DFT results

HSE06 on r2SCAN geometries predicts that a Ga atom (with a share of the trapped electrons; neighbours O at 1.84, 1.91 and 1.92 Å; nearest metal In at 2.62 Å; 1.52 Å from the defect) at an O vacancy (charge 0; the missing O was bonded to 2 In and 1 Ga; nearest metals Ga at 1.5 Å, In at 1.7 Å, In at 2.7 Å, Ga at 3.1 Å and Ga at 3.2 Å) in amorphous In-Ga mixed oxide with a molar In-to-Ga ratio of 1:1 (remark: such values missed their lab check; a learned potential made the glass) has a ⁷¹Ga quadrupolar coupling constant C_Q of -18.0 MHz and an EFG asymmetry parameter η of 0.29. rev-vdW-DF2 with HSE06 band edges gives Na replacing Cd in wurtzite CdSe in P63mc (chemical potentials referenced to the elemental phases) (remark: not checked against measurements) a midgap formation energy of 0.26 eV and an energetically most favorable charge state, Fermi level halfway between VBM and CBM of -1 e. DFT-HSE06 predicts that S replacing O in wurtzite BeO in P63mc (remark: a further charge may be stable; the carriers may be the host's own; a charge may not be stable) has a max. stable charge state q of 4 e. optB88-vdW//rev-vdW-DF2 gives an adlayer of atomic Si on Ni/Si-terminated NiSi(111) (1.16 nm² cell) (remark: not checked against measurements) an integral formation energy per adsorbate at 0.9 nm⁻², SiH4(g)/H2(g) references of -0.52 eV, an integral formation energy per adsorbate at 2.6 nm⁻², SiH4(g)/H2(g) references of -0.51 eV and an integral formation energy per adsorbate at 13.0 nm⁻², SiH4(g)/H2(g) references of -0.10 eV. DFT-HSE06 predicts that O on N's site in β-Si3N4 in P63/m (in its lowest form at each charge) (remark: not checked against measurements) has a minimum principal component of the elastic dipole tensor, charge state +1, Fermi level at the valence band maximum (positive for expansion) of -1.9 eV, an elastic dipole tensor, middle principal component, q = +1, EF at VBM, positive if the defect expands the lattice of -1.9 eV and a maximum principal elastic dipole, charge +1, EF − E_VBM = 0 (positive for expansion) of -1.8 eV. CCSD(T)//ωB97X-D3(BJ) gives the reaction In(NH2)3(g) + e⁻ → In(NH2)2(g) + NH2⁻(g) (remark: not checked against measurements) a thermochemical reaction threshold ΔE(0 K) of 2.37 eV. r2SCAN-D4//ωB97X-D3(BJ) gives H⁻ formation from gaseous AlH2(NCO) by electron-induced ion-pair dissociation, leaving AlH(NCO)⁺ (remark: not checked against measurements) a thermochemical reaction threshold ΔE(0 K) of 10.18 eV. r2SCAN+rVV10//rev-vdW-DF2 predicts that Mo(PF3)4(ads) → Mo(PF3)3(ads) + PF3(ads) on Mo(110) (remark: this method puts whole depositions too far uphill) has a reaction energy relative to isolated adsorbed species, without coadsorbate interactions of -0.75 eV. r2SCAN+rVV10//rev-vdW-DF2 predicts that CH3C(C)NCHC adsorbed on Ni(111) (remark: the same calculation in rev-vdW-DF2 missed its lab check) has a formation energy taking CH4(g), NH3(g) and H2(g) as reference states of 6.72 eV. scalar-relativistic PBE0 predicts that the isolated neutral Li–Cr diatomic system (lowest-energy state found, with respect to the isolated atoms) (remark: not checked against measurements) has an interaction potential at an internuclear distance of 0.07 Å of 9108.0 eV, an interaction potential at an internuclear distance of 0.1 Å of 5382.0 eV, an interaction potential at an internuclear distance of 0.125 Å of 3791.8 eV, an interaction potential at an internuclear distance of 0.15 Å of 2809.4 eV, an interaction potential at an internuclear distance of 0.2 Å of 1679.4 eV and an interaction potential at an internuclear distance of 0.25 Å of 1064.3 eV. DD-PBE0 predicts that interstitial oxygen in amorphous indium gallium oxide (In:Ga = 1:5) (at a site where it rests at charge 0 as a peroxide ion, with O bonded to Ga at 1.88 Å, In at 2.13 Å, and O bonded to Ga at 1.96 Å, Ga at 1.98 Å, Fermi level at the conduction band minimum, against ½O2) (remark: a learned potential made the glass; not checked against measurements, and a related check on crystals missed; a single hole may be bound too weakly; one site in one model) has an energy of formation for charge state -1 of -0.74 eV. optB88-vdW//rev-vdW-DF2 gives C2H6 adsorbed on N-terminated ε-TaN(10-11) (remark: the same calculation in rev-vdW-DF2 missed its lab check on binding energies) an adsorption Gibbs free energy ΔG_ads(T, p) at T = 200 °C and p = 10 Pa, harmonic approximation of 0.47 eV, an adsorption Gibbs free energy ΔG_ads(T, p) at T = 300 °C and p = 10 Pa, harmonic approximation of 0.69 eV and an adsorption Gibbs free energy ΔG_ads(T, p) at T = 400 °C and p = 10 Pa, harmonic approximation of 0.90 eV. r2SCAN+rVV10 predicts that O2 on a Ge(100)-(2×1) slab whose dimer atoms each carry one Cl (molecularly adsorbed at 0.78 per nm²) (remark: not checked against measurements; distant slab atoms move, so it may depend on the cell's size; at best metastable, as a reacted form is lower in r2SCAN+rVV10; a bond of the surface opens) has an energy of adsorption, negative when adsorption is favorable of -0.32 eV. DFT-r2SCAN predicts that an O atom (bonded to 1 Ga and 3 Zn; 3.42 Å from the defect) at interstitial H (charge -1; as a hydroxyl; nearest metals In at 2.6 Å, In at 2.7 Å, In at 2.7 Å, Zn at 2.8 Å and Ga at 2.9 Å) in amorphous InGaZnO_x (In/Ga/Zn molar ratio 5/1/6) (remark: not checked against measurements; a learned potential made the glass; metals trap two of the electrons, and in HSE06 such forms are almost never as stable as charge +1; includes a lasting rearrangement of the glass; without the cell's charged background, about 0.2 eV higher per unit of positive charge; with the core hole its sign may differ) has an initial-state chemical shift of the O 1s binding energy from its mean in the defect-free film of 0.12 eV and a ΔEB(O 1s, initial state) with respect to the same site in the defect-free cell of 0.14 eV. r2SCAN+rVV10 predicts that H2O2 adsorbed on hydroxylated monoclinic HfO2(-111), with 2.3 terminal OH, 2.3 bridging OH and 2.3 H2O per nm² (coverage 0.76 per nm², intact) (remark: not checked against measurements) has an energy of adsorption, negative when adsorption is favorable of -1.44 eV. LAK gives Ni2CaP2 in I4/mmm (remark: not checked against measurements) a Sharvin conductance per unit area through the (001) plane of 0.660 ×10¹⁵ S/m², a Sharvin conductance per unit area through the (100) plane of 0.575 ×10¹⁵ S/m², a Sharvin conductance per unit area through the (110) plane of 0.570 ×10¹⁵ S/m², a Sharvin conductance per unit area through the (101) plane of 0.594 ×10¹⁵ S/m², a Sharvin conductance per unit area through the (111) plane of 0.574 ×10¹⁵ S/m² and a ballistic conductance per area, mean over all planes of 0.610 ×10¹⁵ S/m². DFT-HSE06 gives Mg replacing Ti in tetragonal TiSrO3 (charge -1, spin 1/2, about C1 symmetry, nucleus: Ti with 6 O at 1.87 to 2.08 Å, 1.95 Å from the atom with the most spin) (remark: this charge is never the stable one; some of the distortion may be the host's own) a principal titanium-47 hyperfine parameter closest to zero of 4.10 MHz, an intermediate-magnitude principal value of the ⁴⁷Ti hyperfine tensor of 4.76 MHz, a ⁴⁷Ti hyperfine matrix eigenvalue with the largest absolute value of 5.00 MHz and a core correction A1c to the isotropic ⁴⁷Ti HFCC of -1.97 MHz. DFT-r2SCAN gives SnO2 (P42/mnm) with F on 1.04% of the O sites (5.7×10²⁰ cm⁻³) (periodic array of neutral dopants, at the undoped r2SCAN lattice, no spin-orbit coupling) (remark: not checked against measurements) a free-electron count per dopant of 1. harmonic transition-state theory on r2SCAN+rVV10//rev-vdW-DF2 gives the dissociation of adsorbed SiClF3 into adsorbed SiClF2 and F on the Co/Si-terminated CoSi(100) surface (remark: the same calculation in rev-vdW-DF2 missed its lab check on barriers; only an estimate, as no saddle converged; the slab's lower magnetic state isn't used) a lg(k_fwd/s⁻¹) at 200 °C of 4.6, a lg(k_fwd/s⁻¹) at 300 °C of 5.9, a lg(k_fwd/s⁻¹) at 400 °C of 6.8, a log10 of the reverse rate coefficient in s⁻¹ per surface site at 300 °C, for unit coverages of the reacting species of 0.5 and a log10 of the probability of reaction per surface impingement from the gas at 300 °C of -5.7. optB88-vdW//r2SCAN+rVV10 gives the reaction Ru(chd)(CO)3 → Ru(chd)(CO)3* (between the inhibitors; Ru(chd)(CO)3 = tricarbonyl(1,3-cyclohexadiene)ruthenium) at a full inhibitor layer of (dimethylamino)trimethylsilane (bound by SiMe3(NMe2) → SiC5H14N* + ½ H2; 1.9 per nm²) on bare Ru(0001) (1.57 nm² cell) (remark: not checked against measurements; the inhibitors move aside, over an unknown barrier; the top may be a constrained point on the way into the layer) an ETS − E(separated reactants) of -0.51 eV and an activation barrier from the adsorbed state of 0.10 eV. DFT-r2SCAN gives Al substituting for Ta in amorphous Ir45Ta55 (avg. over sites) (remark: this method missed its lab check; a learned potential made the glass; only 2 sites gave a value; sites were chosen for an easy hop of the host's atom) a ΔEa vs Ta self-diffusion, vacancy hop (barrier difference − binding) of 0.01 eV. DFT-HSE06 gives N_S in free-standing monolayer penta-PdS2 (remark: such sites, shapes and spins missed their lab check) a total magnetic moment (spin only) in charge state -1 of 0.0 Bohr magnetons, a dNN(N–S), q = -1 of 1.66 angstrom and a Bader (QTAIM) charge of the N atom, q = -1 of -1.11 e. RPBE//rev-vdW-DF2 predicts that NH adsorbed on Mo/Si-terminated tetragonal MoSi2(110) (remark: the same calculation in rev-vdW-DF2 missed its lab check) has a ΔE_form (ref. NH3(g) and H2(g)) of -0.40 eV. LAK on r2SCAN geometries predicts that an O atom (bonded to 3 In and 1 Zn; 3.31 Å from the defect) at an O vacancy holding one H (charge +1; as H on metal; the missing O was bonded to 1 In, 1 Ga and 2 Zn; nearest metals Zn at 1.8 Å, Zn at 2.1 Å, In at 2.5 Å, Ga at 2.9 Å and Zn at 3.4 Å) in amorphous In-Ga-Zn oxide (In:Ga:Zn = 4:2:3) (remark: such values missed their lab check; a learned potential made the glass; the sign means little, as η is near 1) has a nuclear quadrupole coupling constant C_Q of ¹⁷O of -1.87 MHz. RPBE//r2SCAN+rVV10 predicts that the ligand transfer F* + HCl → Cl* + HF, which hands Cl to a top Al atom (originally bonded to 5 F) on α-AlF3(11-20) (cell area 1.39 nm²) (remark: r2SCAN+rVV10 missed its lab check on barriers; a lower path may exist) has an activation energy from the adsorbed state of 0.47 eV, a transition-state energy vs. reactants at infinite separation of 0.22 eV, a reverse barrier from the adsorbed products of 0.50 eV and an effective barrier including desorption, defined as the largest rise from any state to a later state of 0.66 eV. DFT (LDA) gives wurtzite Ga0.75Sc0.25N with 25% Al on the cation sublattice (σ = 0, Ga24Sc12Al12N48 SQS (one configuration), homogeneous P reversal, wurtzite → h-BN-like → inverted wurtzite) a half the switched polarization along c of 122.1 μC/cm². r2SCAN + Landauer transport gives the Σ31 (651)[-111] symmetric tilt grain boundary in CsCl-type NiAl (remark: this method missed its lab check on pure metals' clean boundaries; a lower structure may exist; may depend on the cell's size) an area-specific resistance of 0.519 fΩ m², a mean probability of electron backscattering at the interface of 35.0 % and a Landauer conductance per unit area of 0.6744 ×10¹⁵ S/m². ωB97M-V/SMD//B3LYP-D4 with no outer waters predicts that the aqueous conversion of [MoO2(C2H2O4)(C2O4)(OH)]⁻ (distorted octahedral, singlet, ligand bound by 3 carboxyl O, protonated at carboxyl O ×2) to [MoO2(C2HO4)(C2O4)(H2O)]⁻ (octahedral, singlet, ligand bound by 3 carboxyl O, protonated at carboxyl O) (balanced by liquid water; ligand, in any protonation state: oxalate) (remark: not checked against measurements) has a change in standard Gibbs free energy at 25 °C of 5.2 kJ/mol. DFT-r2SCAN gives a Zn atom (bonded to 4 O; 3.47 Å from the defect) at interstitial H (charge -1; as a hydroxyl; nearest metals Zn at 2.4 Å, Zn at 2.6 Å, Zn at 2.7 Å, Zn at 2.7 Å and Zn at 2.9 Å) in amorphous In-Zn mixed oxide with a molar In-to-Zn ratio of 1:1 (remark: such values missed their lab check; a learned potential made the glass; it may ionize in a larger cell; metals trap two of the electrons, and in HSE06 such forms are almost never as stable as charge +1; includes a lasting rearrangement of the glass) a ⁶⁷Zn quadrupole coupling C_Q (eQV_zz/h) of -31.2 MHz and an EFG asymmetry parameter η of 0.34. r2SCAN+rVV10 gives an initially pristine α-quartz SiO2(0001) siloxane surface in which 7.0 oxygen atoms per nm² have each been exchanged for 2 F (cell area 1.44 nm²) (remark: a rebuilt layer, which a real surface needn't reach) an initial-state mean Bader charge of the surface silicon atoms that go on to bond 2 added F of 3.35 e, an avg. Bader partial charge, surface Si carrying 2 added F, after modification of 3.38 e, a mean interatomic distance, prior to modification, along the Si–O back bonds that stay intact, for surface Si binding 2 added F of 1.600 angstrom and a final mean length of surviving Si–O back bonds at surface Si coordinated by 2 added F of 1.601 angstrom. DD-RSH-CAM gives interstitial W in HfSiO4 in I41/amd (remark: a lower state may be missing; spin-orbit coupling matters here, and is left out; less sure for a partly filled d or f shell; this method missed its lab check) a (-2/-4) thermodynamic transition level above the valence band edge of 7.40 eV and a (-2/-4) thermodynamic transition level below the conduction band edge of 1.46 eV. optB88-vdW//rev-vdW-DF2 predicts that the dissociation of adsorbed CH2CHCH2O into adsorbed CH2CHCH2 and O on Cu(111) (remark: the same calculation in rev-vdW-DF2 missed its lab check) has a transition-state energy relative to the adsorbed reactant of 0.74 eV.